DFT results

Calculations on CdK6F8 in Fm-3m with DFT (r2SCAN) yield a √⟨u²⟩ per Cartesian component for K at 0 K of 0.061 Å, a √⟨u²⟩ per Cartesian component for Cd at 0 K of 0.041 Å and a √⟨u²⟩ per Cartesian component for F at 0 K of 0.070 Å.